* an isolated pair of neutral K and Ca atoms, lowest electronic state found, spin-unrestricted: scalar-relativistic r2SCAN excess of α over β electrons at an interatomic distance of 2 Å 1, excess of α over β electrons at an interatomic distance of 2.2 Å 1, excess of α over β electrons at an interatomic distance of 2.4 Å 1, excess of α over β electrons at an interatomic distance of 2.6 Å 1, excess of α over β electrons at an interatomic distance of 2.8 Å 1, excess of α over β electrons at an interatomic distance of 3 Å 1
* Cu (Fm-3m), cleavage through a sheet of Hf on Cu sites in the (111) plane, 4.52 Hf per nm² or 1 per 4 primitive cells of the plane, neutral cell, cut between atomic planes 2.06 Å apart: r2SCAN meta-GGA (remark: not checked against measurements) change in the work of rigid separation from the pure host value, per hafnium atom -0.27 eV, theoretical cohesive strength for rigid-block separation 20.8 GPa, relative shift of the maximum traction from the pure-crystal value -6.7 %